Computed values

When the Mn-doped coincidence interface between Ru(0001) and Ti(0001) (ground-state site, 1 solute atom / 1.01 nm², 16:13 surface-cell match, in-plane rotation 13.9°, strain in Ti 2.2% and 2.2%) is calculated with r2SCAN (remark: an idealized interface, with no sites tried inside the Ti), the shortest Mn-Ru distance from the solute is 2.62 Å, the Bader charge of the Mn solute is 0.72 e, the Hirshfeld magnetic moment of the Mn solute is 3.26 μB and the Voronoi volume of the Mn solute is 13.6 Å³.